Calculated properties

* TlFeTe2 in Fdd2: r2SCAN+rVV10 calculated minimum vertical gap between the valence and conduction bands 0.54 eV
* Zn2TiTe4 in I-4: r2SCAN+rVV10 calculated minimum vertical gap between the valence and conduction bands 1.14 eV
* Zn3ZrO5 in Pc, #7: r2SCAN meta-GGA calculated minimum vertical gap between the valence and conduction bands 1.52 eV
* Si2BP in I-42d: HSE06 hybrid DFT calculated minimum vertical gap between the valence and conduction bands 0.95 eV
* MgSO3·5H2O in P1, #1: HSE06 hybrid DFT calculated minimum vertical gap between the valence and conduction bands 6.72 eV
* TeS2 in P21/c, no spin: r2SCAN+rVV10 calculated minimum vertical gap between the valence and conduction bands 1.69 eV
* CaBi2SiO6 in C2/c, #15: r2SCAN meta-GGA calculated minimum vertical gap between the valence and conduction bands 2.92 eV
* ZrSeF2 in P-1: r2SCAN+rVV10 calculated minimum vertical gap between the valence and conduction bands 1.04 eV